According to MACE-MPA-0 (machine-learned potential), cubic Zn$_{6}$Zr (Fm$\bar{3}$m, No. 225) has a modulus of rigidity (Hill average) of 32.32 GPa, a modulus of elasticity (Hill average) of 85.05 GPa, an elastic tensor component C$_{11}$ of 106.6 GPa, an elastic tensor component C$_{12}$ of 62.12 GPa, an elastic tensor component C$_{44}$ of 41.53 GPa and a Poisson's ratio (Hill) of 0.316.

At the r2SCAN meta-GGA level, hexagonal AgCaP (P6$_{3}$/mmc, No. 194) shows a modulus of rigidity (Hill average) of 38.04 GPa, a modulus of elasticity (Hill average) of 96.17 GPa, a Poisson's ratio (Hill) of 0.264, a polycrystalline longitudinal sound velocity of 5.002 km s⁻¹ and a transverse wave speed c$_{T}$ in a polycrystalline solid of 2.832 km s⁻¹.

According to DFT (PBEsol), Ca2MgNBi (P4/mmm) has a modulus of rigidity (Hill average) of 51.35 GPa, a modulus of elasticity (Hill average) of 121.4 GPa, an elastic tensor component C$_{11}$ of 127.9 GPa, an elastic tensor component C$_{12}$ of 17.46 GPa, an elastic tensor component C$_{13}$ of 40.44 GPa and an elastic tensor component C$_{33}$ of 121.2 GPa.

At the MACE-MPA-0 (machine-learned potential) level, trigonal Ga$_{2}$AgAu$_{2}$La (P$\bar{3}$m1, No. 164) shows a modulus of rigidity (Hill average) of 25.98 GPa, a modulus of elasticity (Hill average) of 70.32 GPa, an elastic tensor component C$_{11}$ of 137.2 GPa, an elastic tensor component C$_{12}$ of 74.01 GPa, an elastic tensor component C$_{13}$ of 56.22 GPa and an elastic tensor component C$_{33}$ of 94.14 GPa.

At the SevenNet-l3i5 (machine-learned potential) level, ZrPdAg2 (I4/mmm) shows a modulus of rigidity (Hill average) of 34.41 GPa, a modulus of elasticity (Hill average) of 94.26 GPa, an elastic tensor component C$_{11}$ of 153.4 GPa, an elastic tensor component C$_{12}$ of 123.5 GPa, an elastic tensor component C$_{13}$ of 97.12 GPa and an elastic tensor component C$_{33}$ of 148.6 GPa.

At the PET-MAD-S 1.6 (machine-learned potential) level, tetragonal Zn$_{3}$Cd$_{2}$S$_{4}$Se (I$\bar{4}$m2, No. 119) shows a modulus of rigidity (Hill average) of 23.00 GPa, a modulus of elasticity (Hill average) of 61.77 GPa, an elastic tensor component C$_{11}$ of 104.7 GPa, an elastic tensor component C$_{12}$ of 33.69 GPa, an elastic tensor component C$_{13}$ of 56.02 GPa and an elastic tensor component C$_{33}$ of 89.93 GPa.

According to MACE-MPA-0+D3(BJ) (machine-learned potential), tetragonal MgTeO$_{4}$ (I$\bar{4}$, No. 82) has a modulus of rigidity (Hill average) of 5.92 GPa, a modulus of elasticity (Hill average) of 15.61 GPa, an elastic tensor component C$_{11}$ of 30.08 GPa, an elastic tensor component C$_{12}$ of 5.28 GPa, an elastic tensor component C$_{13}$ of 11.66 GPa and an elastic tensor component C$_{33}$ of 15.10 GPa.

According to PET-OMat-S (machine-learned potential), ZrPd6Pt2 (Immm) has a modulus of rigidity (Hill average) of 61.42 GPa, a modulus of elasticity (Hill average) of 165.4 GPa, a highest zone-center phonon frequency of the computed cell of 192.5 1/cm, a ΔE$_{mix}$ vs. I4/mmm ZrPt$_{8}$ and I4/mmm ZrPd$_{8}$ of -7.820 meV atom⁻¹, a Poisson's ratio (Hill) of 0.347 and a polycrystalline longitudinal sound velocity of 4.478 km s⁻¹.

According to SevenNet-l3i5 (machine-learned potential), Y3PS2 (Immm) has a modulus of rigidity (Hill average) of 41.12 GPa, a modulus of elasticity (Hill average) of 106.7 GPa, a Poisson's ratio (Hill) of 0.297, a polycrystalline longitudinal sound velocity of 5.586 km s⁻¹, a transverse wave speed c$_{T}$ in a polycrystalline solid of 3.002 km s⁻¹ and a θ$_{D}$^el of 356.4 K.

According to PET-OMAD-S (machine-learned potential), orthorhombic PtW (Pmma, No. 51) has a modulus of rigidity (Hill average) of 147.2 GPa, a modulus of elasticity (Hill average) of 380.6 GPa, a Poisson's ratio (Hill) of 0.293, a polycrystalline longitudinal sound velocity of 4.906 km s⁻¹, a transverse wave speed c$_{T}$ in a polycrystalline solid of 2.654 km s⁻¹ and a θ$_{D}$^el of 357.1 K.

At the PET-MAD-S 1.6 (machine-learned potential) level, tetragonal ZnBaGeSi$_{2}$ (I$\bar{4}$m2, No. 119) shows a modulus of rigidity (Hill average) of 27.34 GPa, a modulus of elasticity (Hill average) of 71.55 GPa, an elastic tensor component C$_{11}$ of 90.74 GPa, an elastic tensor component C$_{12}$ of 53.46 GPa, an elastic tensor component C$_{13}$ of 44.42 GPa and an elastic tensor component C$_{33}$ of 94.94 GPa.

At the MACE-MPA-0 (machine-learned potential) level, cubic Cu$_{4}$PtNb (F$\bar{4}$3m, No. 216) shows a modulus of rigidity (Hill average) of 82.40 GPa, a modulus of elasticity (Hill average) of 217.4 GPa, an elastic tensor component C$_{11}$ of 320.7 GPa, an elastic tensor component C$_{12}$ of 140.7 GPa, an elastic tensor component C$_{44}$ of 77.68 GPa and a Poisson's ratio (Hill) of 0.319.